Computed values

adlayer of hfac on Cu(111), 1.41 nm² cell, hfac: hexafluoroacetylacetonate; rev-vdW-DF2; work function (3.5 per nm²): 5.89 eV; mean Bader charge per adsorbate (3.5 per nm²): -0.75 e
pseudomorphic Pt on bare TiC(100), 2 monolayers; r²SCAN+rVV10; work function: 5.84 eV; shortest distance from the first layer to substrate C: 1.98 Å; Bader charge per atom of the first layer: -0.13 e; magnitude of the top layer's Hirshfeld spin moment per atom: 0.00 μB; top layer's d-band centre relative to the Fermi level: -1.76 eV
Al3Ti (I4/mmm), free-standing 1.93 nm thick (001) film, D022 structure, 9 atomic layers, both faces Al-terminated; r2SCAN meta-GGA (remark: this method missed its lab check on elements' work functions); work function: 4.19 eV
cubic NiAl (Pm-3m), free-standing 3.04 nm thick (110) film, 15 atomic layers, with 8.6 O atoms/nm² adsorbed in an ordered layer on the top face; RPBE on rescaled r²SCAN geometries (remark: this method missed its lab check on elements' work functions); work function (mean of the top and bottom faces): 5.06 eV
single W atom on free-standing graphene with a divacancy, 4 rim atoms replaced by N and O in turn, where it lands, in a periodic sheet of 70 atoms; r²SCAN+rVV10; work function (on the atom's side): 4.12 eV
N adatom layer on the (211) face of rhodium, 1.07 nm² cell; rev-vdW-DF2; work function (7.5 per nm²): 5.86 eV; mean Bader charge per adsorbate (7.5 per nm²): -0.69 e
V grown pseudomorphically on Ta(100), 2 monolayers; r²SCAN+rVV10; work function: 3.80 eV; shortest distance from the first layer to substrate Ta: 2.79 Å; Bader charge per atom of the first layer: 0.18 e; magnitude of the top layer's Hirshfeld spin moment per atom: 2.11 μB; top layer's d-band centre relative to the Fermi level: 1.00 eV
pseudomorphic Pb on monolayer WSe2, 2 monolayers; r²SCAN+rVV10; work function: 3.60 eV; shortest distance from the first layer to substrate Se: 3.80 Å; Bader charge per atom of the first layer: 0.06 e; magnitude of the top layer's Hirshfeld spin moment per atom: 0.00 μB
pseudomorphic Os/c-TaN(100) with a clean substrate surface, 1 monolayer; r²SCAN+rVV10 (remark: depends on the slab's thickness, as the crystal is unstable; includes a change of the substrate itself; a soft, vacancy-free slab, unlike the real crystal; the slab's layers can slide, which moves energies by 0.2 eV); work function: 4.45 eV; shortest distance from the first layer to substrate N: 2.03 Å; Bader charge per atom of the first layer: -0.37 e; magnitude of the top layer's Hirshfeld spin moment per atom: 0.00 μB; top layer's d-band centre relative to the Fermi level: -1.13 eV
BH adlayer on the Co(0001) surface, 0.85 nm² cell; rev-vdW-DF2 (remark: lies above a mixture of thinner and denser layers in rev-vdW-DF2); work function (9.4 per nm²): 5.34 eV; mean Bader charge per adsorbate (9.4 per nm²): -0.05 e; work function (16.5 per nm²): 5.56 eV; mean Bader charge per adsorbate (16.5 per nm²): 0.10 e
C adatom layer on the (10-15) face of ruthenium, 1.35 nm² cell; rev-vdW-DF2 (remark: the surface itself rearranges; lies above a mixture of thinner and denser layers in rev-vdW-DF2); work function (11.8 per nm²): 5.55 eV; mean Bader charge per adsorbate (11.8 per nm²): -0.64 e
Pt grown pseudomorphically on Rh(100), 1 monolayer; r²SCAN+rVV10; work function: 5.67 eV; shortest distance from the first layer to substrate Rh: 2.70 Å; Bader charge per atom of the first layer: -0.16 e; magnitude of the top layer's Hirshfeld spin moment per atom: 0.00 μB; top layer's d-band centre relative to the Fermi level: -2.56 eV
Al3Sc (Pm-3m), free-standing 1.02 nm thick (100) film, 5 atomic layers, both faces Al-terminated, with 6 O atoms/nm² adsorbed in an ordered layer on the top face; RPBE on rescaled r²SCAN geometries (remark: this method missed its lab check on elements' work functions); work function (mean of the top and bottom faces): 4.58 eV
bare tungsten(110), full inhibitor layer of FC6H4NH2 (bound by FC6H4NH2 → C6H5NF* + ½ H2), 1.48 nm² cell, 2.7 molecules per nm²; r²SCAN+rVV10; work function: 3.83 eV
Cu single atom on pristine 1H-phase TaS2 monolayer, free-standing, where it lands, in a periodic sheet of 48 atoms; rev-vdW-DF2; work function (on the atom's side): 5.70 eV
an adlayer of PhEt on Mo(110), 1.75 nm² cell, PhEt: ethylbenzene; rev-vdW-DF2; work function (0.6 per nm²): 4.28 eV; mean Bader charge per adsorbate (0.6 per nm²): -0.91 e; work function (1.1 per nm²): 3.90 eV; mean Bader charge per adsorbate (1.1 per nm²): -0.98 e; work function (1.7 per nm²): 3.58 eV; mean Bader charge per adsorbate (1.7 per nm²): -1.03 e
clean Ir(111) surface after uptake of 11.8 F atoms/nm², 0.76 nm² cell; r²SCAN+rVV10 (remark: this method missed its lab check on level shifts); work function: 8.37 eV; change in work function from the unmodified surface: 2.72 eV
RhSi (Pnma), free-standing 0.31 nm thick (010) film, 2 atomic layers; r2SCAN meta-GGA (remark: this method missed its lab check on elements' work functions); work function: 4.93 eV
cubic Al (Fm-3m), free-standing 0.71 nm thick (110) film, 5 atomic layers; r2SCAN meta-GGA (remark: this method missed its lab check on elements' work functions); work function: 3.99 eV
an adlayer of atomic Co on Si-terminated CoSi2(111), 1.12 nm² cell; rev-vdW-DF2; work function (0.9 per nm²): 5.06 eV; mean Bader charge per adsorbate (0.9 per nm²): -0.28 e; work function (2.7 per nm²): 4.92 eV; mean Bader charge per adsorbate (2.7 per nm²): -0.30 e; work function (5.4 per nm²): 4.79 eV; mean Bader charge per adsorbate (5.4 per nm²): -0.36 e
adlayer of C2H4 on Si-terminated IrSi(011) (axes b < a < c), 1.57 nm² cell; rev-vdW-DF2 (remark: at best metastable in rev-vdW-DF2; a forced packing, past saturation); work function (7.0 per nm²): 4.03 eV; mean Bader charge per adsorbate (7.0 per nm²): -0.62 e
hexagonal MoP (P-6m2), free-standing 0.8 nm thick (0001) film, 5 atomic layers, both faces Mo-terminated, with 5.5 F atoms/nm² adsorbed in an ordered layer on the top face; r2SCAN meta-GGA (remark: this method missed its lab check on elements' work functions); work function (mean of the top and bottom faces): 4.40 eV
surface-bound AlCl on the mixed Al/Rh-terminated (110) plane of RhAl, 1.01 nm² cell; rev-vdW-DF2; work function (4.9 per nm²): 5.34 eV; mean Bader charge per adsorbate (4.9 per nm²): 0.95 e; work function (5.9 per nm²): 4.82 eV; mean Bader charge per adsorbate (5.9 per nm²): 0.93 e; work function (6.9 per nm²): 4.63 eV; mean Bader charge per adsorbate (6.9 per nm²): 0.89 e
an adlayer of atomic Si on Si-terminated tetragonal WSi2(112), 1.24 nm² cell; rev-vdW-DF2; work function (12.1 per nm²): 5.06 eV; mean Bader charge per adsorbate (12.1 per nm²): 0.04 e